Crystal & Space group & Method & Remark & Magnetic moment per atom [Bohr magnetons per atom] \\
\hline
Sb4Te2S & R-3m, #166 & r2SCAN+D4 & - & 0.00 \\
Sc6Ba5O14 & Cmc21, #36 & r2SCAN & - & 0.00 \\
Li3GaB2O6 & P-1, #2 & r2SCAN & - & 0.00 \\
2H-TaNaS2 & - & r2SCAN & - & 0.00 \\
FeNi2SbO6 & R3, #146 & r2SCAN+U & - & 0.50 \\
Ta2MgSr3O9 & P-3m1, #164 & HSE06 & - & 0.00 \\
Cr12CdBa17S36 & P1, #1 & HSE06 & the magnetic order is undecided & 0.00 \\
WTe3O12 & P-1, #2 & r2SCAN+rVV10 & - & 0.00 \\